gaseous Fe(acac), name: (acetylacetonato)iron
functional: CCSD(T)//ωB97X-D3(BJ)
remark: not checked against measurements; a ground state's spin is unsure
vertical ionization potential: 6.66 eV
adiabatic ionisation potential (AIP): 6.24 eV

Co-for-Al substitution at the Σ7 (321)[1̄11] STGB of CsCl-type NiAl, Γ = 1/0.92 atoms/nm²
functional: r²SCAN
remark: not checked against measurements
Rice-Wang embrittlement energy per solute atom, signed negative for embrittlers and positive for cohesion enhancers, solute at its lowest-energy site on either fracture surface: 0.29 eV
areal change in separation energy caused by the solute, for the most favorable site on either fracture surface: 0.05 J m⁻²
surface binding energy of the solute with respect to a substitutional site in bulk NiAl, most stable site on either fracture surface, negative for binding: 0.00 eV

Mo₃Si (Pm3̄n), aluminum diffusion by exchange with a vacancy, Mo-site substitutional–vacancy pair, vacancy also on the Mo site
functional: optB86b-vdW on r2SCAN geometries
remark: not checked against measurements
impurity–vacancy binding energy (positive if attractive): 0.37 eV

reaction Ru(dmbd)(CO)3* + O* → Ru(CH3C(CH)C(CH2)CH3)(CO)3* + OH* on Ru(10-15) precovered with 5.9 O per nm², 1.69 nm² cell, dmbd: 2,3-dimethylbutadiene
functional: rev-vdW-DF2
remark: this method missed its lab check on clean surfaces' barriers; the layer rearranges into a higher form than its reference, and a lower one may exist; the search may have missed a lower arrangement of the layer; only an estimate, as no saddle converged
transition-state energy relative to the separately adsorbed reactants: 1.86 eV

diffusion of the F interstitial or interstitialcy along the Σ5 (310)[001] symmetric tilt grain boundary in rock-salt TiN
functional: RPBE
remark: not checked against measurements; may depend on the cell's width
E_m along [13̄0]: 2.36 eV
minimum migration barrier over directions, relative to the bulk value: 1.04 eV
migration barrier in the easiest direction minus the bulk's, plus the segregation energy: -4.01 eV

reaction Mo(PhMe)2* → Mo(cyclo[C(CH2)CHCHCHCHCH])(PhMe)* + H* on Mo(110) precovered with 9.1 O per nm², slab area 1.75 × 10⁻¹⁴ cm² per cell
functional: harmonic transition-state theory on RPBE//rev-vdW-DF2
remark: the barrier may be too high, as the path starts above the reactants' lowest state; the layer rearranges into a higher form than its reference, and a lower one may exist; any barrier to entering the layer is left out
log10 of the probability of reaction per impinging gas molecule at 300 °C, provided the layer does not block it: -22.1

interstitial O near the interface of HfO2 on GaN(0001), 5.4 Å into the GaN from interface 2, the N face, (000-1), of GaN against HfO2, bonded to 4 Ga at charge +2, bonded to 2 Ga + 1 N at charge 0
functional: HSE06
remark: one site in one model; a metastable level; includes a wider rearrangement of the stack; the defect moves or rebonds away from this site; this method missed its lab check
energy of the +2/+1 transition level relative to the valence-band edge of GaN: 1.51 eV
(+2/+1) charge transition level below the CBM of GaN: 1.70 eV
thermodynamic transition level ε(+2/+1) relative to the valence band maximum of amorphous HfO₂: 2.14 eV
CTL (+2/+1) depth below the a-HfO₂ CBM: 3.42 eV
energy of the +1/0 transition level relative to the valence-band edge of GaN: 1.31 eV
(+1/0) charge transition level below the CBM of GaN: 1.90 eV

interstitial H atom diffusing along the (101) twin boundary of MnP-prototype NiSi
functional: r²SCAN
remark: not checked against measurements; some host atoms leave their sites in the lowest form
defect segregation energy with respect to bulk NiSi (negative = bound): -0.78 eV

amorphous In-Zn-O with In:Zn = 1:1, In atom (bonded to 5 O; 2.83 Å from the defect) at an O vacancy (charge +2; the missing O was bonded to 2 In and 2 Zn; nearest metals Zn at 2.4 Å, In at 2.5 Å, Zn at 2.7 Å, In at 2.8 Å and Zn at 2.9 Å)
functional: r²SCAN
remark: such values missed their lab check, which had only other elements; a learned potential made the glass
nuclear quadrupole interaction constant C_Q(¹¹⁵In): -98 MHz
quadrupole asymmetry parameter η: 0.82

pristine TiC(100), ordered monolayer of the phosphonic acid C6H7O3P (R-PO(OH)2 → RPO3H* + ½ H2, R = phenyl), 3.57 molecules/nm², 1 per cell
functional: optB88-vdW on rev-vdW-DF2 geometries
remark: not checked against measurements; noisy by about 0.05 eV
work function of the unfunctionalized surface: 4.70 eV

wurtzite GaN (P63mc), interstitial Rh, charge 0, spin 1/2, about C1 symmetry, nucleus: N with 4 Ga at 1.91 to 2.12 Å and 1 Rh at 2.29 Å, 2.29 Å from the atom with the most spin
functional: DD-PBE0 on HSE06 geometries
¹⁴N isotropic hyperfine coupling constant: 12.8 MHz
axial part b of the ¹⁴N hyperfine interaction (A∥ = a_iso + 2b): 3.62 MHz
quadrupolar coupling constant C_Q for nitrogen-14: 0.95 MHz
Voronoi spin population of the atom: 0.067 electrons

(101) surface of α-cristobalite SiO₂ with a single-silanol density of 4.9 nm⁻², Br atom (bonded to In; accepting an H bond from O; one of 3 alike) of intact adsorbed InBr3, adsorbed at a surface density of 0.61 × 10¹⁴ per cm²
functional: HSE06 ΔSCF on r2SCAN+rVV10 geometries
remark: not checked against measurements
ΔBE(Br 3d5/2) vs. Br bonded to In in InBr₃(g): -0.93 eV

Ni on P's site in free-standing monolayer phosphorene
functional: rev-vdW-DF2
stable defect charge q (E_F = midgap): 0.00 e

diamond cubic Si, S_Si-As_Si associate, charge 0, spin 1/2, about Cs symmetry, nucleus: Si with 4 Si at 2.35 to 2.36 Å, 3.84 Å from the atom with the most spin, mean of 2 alike
functional: DD-PBE0 on HSE06 geometries
remark: the cell is far too small for this state; the isotropic part lacks core polarization
²⁹Si a_iso: -18.1 MHz
²⁹Si anisotropic HFCC A_aniso (A∥ = A_iso + 2A_aniso): -0.62 MHz

HCl* dissociation to Cl* + H* on Cl-precovered (5.6 nm⁻²) Al-terminated RuAl(100), slab area 1.07 × 10⁻¹⁴ cm² per cell
functional: RPBE//rev-vdW-DF2
remark: the search may have missed a lower arrangement of the layer; it binds differently on the clean surface; the clean surface's value is doubtful
E_TS(covered) − E_TS(clean), both relative to the gas phase: 0.13 eV

HfSiO₄ glass, reaction Si-O + CH3OH → Si-OCH3 + H-O of one molecule with one Si-O bond, single site picked for low TS energy, d(Si–O) = 1.62 Å, attacked Si coordination 4 O, leaving O coordination 1 Si + 2 Hf, angles to the bond at that O = 93°, 171°
functional: PBE0-D3(BJ) on r2SCAN+rVV10 geometries
remark: barely checked against measurements; a learned potential made the glass; other bonds change too; probably about 0.2 eV too low, to judge by coupled cluster on molecules; the search is unsure in glasses with a metal; the highest of 2 saddles; the attacked bond doesn't fully break; a higher saddle may lie on the way
barrier height ΔE‡ relative to the infinitely separated molecule and glass: 0.64 eV